Simulation summary

With binary-encounter-Bethe (BEB) theory on G0W0 levels//ωB97X-D3(BJ), we obtain for gaseous WO2Me2 (name: dimethyldioxotungsten) (remark: not checked against measurements) a total electron-impact ionization cross section at 100 eV of 13.8 Å², a total electron-impact ionization cross section at 200 eV of 11.3 Å², a total electron-impact ionization cross section at 500 eV of 6.84 Å² and a total electron-impact ionization cross section at 1000 eV of 4.19 Å².

Calculations on S randomly substituted for Cu in copper (Cu) (space group Fm3̄m, cubic) (concentration of 5.8 per 100 host sites) with DFT-PBEsol yield a density of 8.91 g/cm³ and a volume change from the perfect crystal with as many sites (uncertain by 0.5 points or more) of 2.1 %.

With harmonic transition-state theory on RPBE//rev-vdW-DF2, we obtain for the elementary step SiHI₂* → SiI₂* + H* on the Si termination of Mo₃Si(110) at 14.8 nm⁻² F precoverage (A = 1.35 nm²) (remark: the surface itself rearranges; the layer rearranges into a lower form than its reference; the layer has a lower arrangement that the search missed; the layer rearranges into a higher form than its reference, and a lower one may exist; may include a further rebuilding of the surface) a log10 of the backward rate constant in s⁻¹ (300 °C, per site at unit coverages) of 2.6.

Calculations on the reaction SiH₄* → SiH₃* + H* on Si-terminated NiSi₂(111) precovered with 7.8 CO per nm² (A = 1.15 nm²) with optB88-vdW//rev-vdW-DF2 (remark: the same calculation in rev-vdW-DF2 missed its lab check on clean surfaces' barriers; the surface itself rearranges; the layer rearranges into a lower form than its reference; an adsorbed state may be short-lived; the layer has a lower arrangement that the search missed; counts from the reactant's rearranged layer; the top may be too high, as its layer is in a higher form than the reactant's; the layer is metastable; only an estimate, as no saddle converged) yield an activation barrier from the adsorbed reactant of 0.71 eV.

With harmonic transition-state theory on rev-vdW-DF2, we obtain for the reaction Ti(Cp)* → Ti* + (Cp)* on Si/Ti-terminated Ti5Si3(0001) (remark: this method missed its lab check on barriers) a log10 of the forward rate constant in s⁻¹ (200 °C) of -0.8, a log10 of the forward rate constant in s⁻¹ (300 °C) of 1.5 and a log10 of the forward rate constant in s⁻¹ (400 °C) of 3.2.

Calculations on a polar tetragonal (P4mm) PbTiO₃(001) slab between the (001) faces of two short-circuited aluminum electrodes (film of 16 cation layers, bottom termination TiO₂, top termination PbO, face-centred cubic Al electrodes matched to the film lattice, ideal abrupt interfaces, single-domain) with PBEsol on r2SCAN+rVV10 geometries (remark: not checked against measurements; carriers spilled into the film in r2SCAN+rVV10, so barriers and fields reflect a pinned band edge, not the interface; an electrode reconstructed; sensitive to the k-mesh; such voltages were far off in lab checks, mostly with the wrong sign) yield a built-in voltage (top electron barrier minus bottom, at zero displacement field) of 0.61 V.

With DFT (r2SCAN), we obtain for vacancy-mediated migration of Au in hafnium(IV) carbide (HfC) (space group Fm3̄m, cubic) (substitutional on the C site, paired with V_C) (remark: not checked against measurements; activation energies built on it missed their lab check) a migration barrier (in all three dimensions) of 4.05 eV and a top of the highest hop in which the guest moves (above the lowest guest-vacancy pair) of 2.49 eV.

With r2SCAN+rVV10 + harmonic transition-state theory on rescaled rev-vdW-DF2 geometries and vibrations, we obtain for N out-diffusion at Sc-terminated ScSi(010) (axes c < a < b, 1.7 N atoms/nm², from its most stable site 2.15 to 4.3 Å deep to that up to 2.15 Å deep) (remark: not checked against measurements; run without spin, though it may be magnetic) a log10 of the rate constant in s⁻¹ (200 °C) of 1.6, a log10 of the rate constant in s⁻¹ (300 °C) of 3.6 and a log10 of the rate constant in s⁻¹ (400 °C) of 5.0.

With rev-vdW-DF2, we obtain for an interstitial B atom beneath the W(100) surface (B areal density 1.2 nm⁻², energetically preferred site between 2.15 and 4.3 Å deep) a vibrational frequency of B in the fixed host (lowest of three modes) of 614 cm⁻¹, a vibrational frequency of B in the fixed host (middle of three modes) of 618 cm⁻¹ and a vibrational frequency of B in the fixed host (highest of three modes) of 1007 cm⁻¹.

Calculations on the aqueous cleavage of the Si-O bond of Si(OSiH3)(OH)F-OSiH3 (a cluster model of SiO2) by HF with H3PO4 (3 further explicit waters, etchant at 1 mol/L, its parts already together, associative path) with r2SCAN-D4/SMD//B3LYP-D4 (remark: this method missed its lab check; the change with temperature is unreliable) yield a log10 of the Eyring rate per bond in s⁻¹ (80 °C, 1 mol/L of preassociated etchant) of 6.1 and a log10 of the Eyring rate per bond in s⁻¹ (160 °C, 1 mol/L of preassociated etchant) of 5.5.

With r2SCAN + one-dimensional multiphonon theory with HSE06 coupling, we obtain for N on O's site in rutile GeO2 (space group P42/mnm) (net spin 1 μB at charge 0 and 0 μB at charge -1) (remark: other routes probably dominate; depends on where the coupling is taken; such values missed their lab check badly, and real capture can be far faster) a direct multiphonon capture cross-section at 300 K (electron capture at charge 0) of 1.1e-17 cm².

With r2SCAN+rVV10//rev-vdW-DF2, we obtain for the reaction Ni(CH3NC(CH3)NCH2)(Me-amd)* → Ni(Me-amd)* + CH3NC(CH3)NCH2* on Ni(111) (Me-amd: N,N'-dimethylacetamidinate) (remark: this method puts whole depositions too far uphill) a reaction energy (each species adsorbed separately) of 0.08 eV.

Calculations on Rh on Si's site in 3C-SiC (space group F-43m) (3C polytype, charge -1, spin 1, about Cs symmetry, nucleus: C with 3 Si at 1.84 to 1.87 Å and 1 Rh at 2.02 Å, 2.02 Å from the atom with the most spin, the lower in isotropic coupling's size of 2 such) with r2SCAN on HSE06 geometries (remark: the ground state is unsure; in a test radical the isotropic part was over 25% off the all-electron value) yield an isotropic ¹³C hyperfine coupling a of 3.62 MHz and an axial ¹³C hyperfine coupling b (A∥ = a + 2b) of 4.12 MHz.

Calculations on polar orthorhombic (Pca21) ZrO2 with N on 3.12% of the anion sites and compensating vacancies on 1.56% of the O sites ((001) film at -2% biaxial strain, Zr32O61N2 cell, uniform polarization reversal with oxygen crossing the cation planes, through Pbcm) with r2SCAN+rVV10 yield a mean travel of the anions relative to the cations of 0.701 Å and an effective charge of an anion over its travel of -1.95 e.

Calculations on Mn at the [0001] Σ13 (314̄0) symmetric tilt grain boundary in hcp Ru (substitutional at the most open Ru site, one solute per 0.83 nm²) with DFT (r2SCAN) (remark: this method missed its lab check) yield a segregation energy from a substitutional site in bulk Ru (negative if bound) of -0.53 eV.

Calculations on the B–vacancy pair in carbon (C) (space group Fd3̄m, cubic) (N↑ − N↓ equivalent to 2 μB at q = -1 and 1 μB at q = -2) with HISS (remark: the pair isn't bound at some charges; such values missed their lab check) yield a vertical emission energy if radiative (electron capture at charge -1) of 0.97 eV, a vertical photoionization energy (electron release from charge -2) of 1.35 eV, a vertical emission energy if radiative (hole capture at charge -2) of 4.67 eV and a vertical photoionization energy (hole release from charge -1) of 5.05 eV.